DFT results

According to SCAN, the neutral v$_\text{Pd}$ defect (site 2 of 2) in ordered PdSe$_{0.5}$S$_{1.5}$ (Pc) (24-atom cell) has a theoretical gap between the highest occupied and lowest unoccupied levels of 0.000 eV.